formula; space group; case; method; remark; result
the coincidence interface of NiAl(110) with bcc Ta(110); -; matched at 2:3 surface cells, rotated by 0°, Ta strained by 0.1% and 0.1%; r²SCAN; an idealized interface; "shortest Al-Ta distance across the interface 2.77 angstrom; shortest Ni-Ta distance across the interface 2.67 angstrom"
amorphous Al2O3 surface with an OH density of 7.2 nm⁻²; -; "HfCl4 adsorbed on a full inhibitor layer of bis(dimethylamino)dimethylsilane (bound by SiMe2(NMe2)2 + H* → SiC4H12N* + C2H7N; 1.8 per nm²), lateral cell area: 1.11 nm²"; HSE06-D3(BJ)//r2SCAN+rVV10; "not checked against measurements; includes a rearrangement of the surface; one patch of a glass that a learned potential made; the slab has a lower form"; molecular E_ads, negative for exothermic adsorption -1.61 eV
Cl/Si0.5Ge0.5(100)-(2×1) at a coverage of one Cl on each dimer atom; -; etch step (*Ge)2(*GeCl)SiCl + HCl(g) → (*Ge)2SiCl2 + *GeHCl (HCl breaking the Si-Ge dimer bond), Si site, starting coordination 1 Cl (2.04 Å) + 3 Ge (2.38, 2.39, 2.46 Å), rupture of the 2.46 Å bond, lateral cell area 1.22 nm²; transition-state theory on HSE06-D3(BJ)//r2SCAN+rVV10; "r2SCAN+rVV10 missed its lab check on barriers; one random arrangement of the alloy"; "log10(r/s⁻¹) for barrier crossing per vacant site from the gas at 1 Torr and 25 °C -23.6; log10(r/s⁻¹) for barrier crossing per vacant site from the gas at 1 Torr and 250 °C -12.2; log10(r/s⁻¹) for barrier crossing per vacant site from the gas at 1 Torr and 600 °C -6.0; base-10 logarithm of the first-order rate constant in s⁻¹ for reaction of the adsorbed reactant at 25 °C -17.3; base-10 logarithm of the first-order rate constant in s⁻¹ for reaction of the adsorbed reactant at 250 °C -4.9"
InGaZnO4; P2/m; Al on Zn's site next to interstitial O, Ga and Zn ordered in rows, charge -1, on the O site with 2 Ga at 1.89 to 1.90 Å and 2 Zn at 1.99 to 2.34 Å, atom: Al with 6 O at 1.76 to 2.27 Å, part of the defect; r²SCAN; -; ground-state partial charge on aluminum from Bader analysis 2.52 e